Calculated properties

amorphous SiO₂ with a surface OH density of 4.1 nm⁻², band of the Si-O stretch of OH bonded to Si (mixed with the Si-O stretch of O bonded to Ru and Si; the higher in wavenumber of 2 such; one mode per cell) at the reacting site before the step O-H* + O-Ru(EtCp)* → (O)2Ru* + EtCpH (earlier: Ru(EtCp)(dmpd) binds at O-H and loses dmpd as Hdmpd; dmpd = 2,4-dimethylpentadienyl), 1.5 nm² surface cell by rev-vdW-DF2 (remark: one small patch, and a learned potential made the glass) → mean bond distance of the stretching bonds 1.594 Å
TiSi₂ [Cmcm, #63], Ar bound to the Si vacancy, most stable Si vacancy site, Ar with 4 Ti and 8 Si neighbors by r²SCAN → shortest Ar-Ti interatomic distance 2.56 Å, shortest Ar-Si interatomic distance 2.73 Å, off-center displacement of Ar from the vacancy at the nearest ideal Si site 0.28 Å
o-HfO₂ [Pca2₁, #29], indium on the hafnium site (InHf), net magnetization 1 μB (q = 0), 0 μB (q = -1) by HISS + one-dimensional multiphonon theory with HSE06 coupling (remark: the same atoms are lower as another defect; near or past the s-wave limit, so it only shows fast capture; such values missed their lab check badly, and real capture can be far faster) → direct NMP hole capture cross section, 300 K, charge state -1 3.5e-13 cm²
hexagonal La₂O₃, hafnium-hydrogen pair (Hf_{La}–Hᵢ), charge -1, spin 1/2, about Cs symmetry, nucleus: H with 1 Hf at 2.10 Å and 4 La at 2.53 to 2.90 Å, part of the defect, 5.99 Å from the atom with the most spin by HSE (remark: a lower, rearranged state exists; the cell is far too small for this state) → isotropic component of the ¹H hyperfine tensor 4.10 MHz, ¹H dipolar hyperfine coupling T (A∥ = a_iso + 2T) 0.36 MHz, site spin magnetisation (Voronoi-cell integration) 0.002 electrons, s-orbital spin population in the atom's PAW sphere 0.001 electrons